| compound | functional | remark | result |
|---|---|---|---|
| amorphous 90.1SiO2–9.9La2O3 (mol%) | DFT (r2SCAN) | a learned potential made the glass | static dielectric constant ε_0 6.473 |
| amorphous Co62Zr17Fe14Ni7 | DFT (r2SCAN) | a learned potential made the glass | isochoric specific heat capacity from harmonic phonons at 500 K 0.380 J g⁻¹ K⁻¹; isochoric specific heat capacity from harmonic phonons at 600 K 0.383 J g⁻¹ K⁻¹ |